Simulation summary

crystal & symmetry & system & functional & remark & substitution energy [eV] \\
\hline
cubic ZrNbW$_{4}$ & F$\bar{4}$3m, cubic & $\mathrm{Ta_{Zr}}$, 1 in 4 & SCAN & doubtful: it includes the strain energy of another functional's geometry & 0.82 \\